{"compound": "α-quartz SiO2", "space_group": "P3221", "system": "hydrogen interstitial defect adjacent to a zirconium dopant on a silicon site, charge 0, spin 1/2, about C1 symmetry, nucleus: Zr with 4 O at 1.93 to 2.19 Å, part of the defect and with the most spin", "method": "r2SCAN on HSE06 geometries", "remark": "not checked against measurements; this charge is never the stable one; the sign means little, as η is near 1", "C_Q(⁹¹Zr) [MHz]": 45.7}